Calculations on the (001) surface of FeZn2 (space group I41/amd) (21.8 Å film) with HSEsol (remark: doubtful) yield a WF of 4.38 eV.
Calculations on a sheet of Cr2NbSe6 (space group C2/m) (2 layers thick) with r2SCAN+rVV10 yield a WF of 5.86 eV.
Calculations on a (001) film of SnAg4Se5 (≈8 Å thick, Sn → Pb substitution at the outermost Sn sites) with PBEsol yield a WF of 4.71 eV.
Calculations on the (311) surface plane of L12 SnPt3 (space group Pm-3m) (film 4.8 angstroms in thickness) with HSE06 yield a WF of 5.00 eV.
Calculations on a (100) film of SrScIn (about 7 Å thick (on the ordered crystal's own axes)) with TM yield a WF of 3.30 eV.
Calculations on a sheet of SnAsSe3 (space group P63mc) (3 layers) with LDA (remark: doubtful) yield a WF of 5.08 eV.
Calculations on a (001) film of Au2Ba3Ge4 (≈9-Å-thick layer with the outermost Ba substituted by Sr, indices in the ordered crystal's lattice basis) with rev-vdW-DF2 yield a WF of 3.77 eV.
Calculations on the (100) surface plane of Ga2Pt2Ca (space group P4/nmm) (film 4.1 angstroms in thickness) with HISS+SOC yield a WF of 3.78 eV.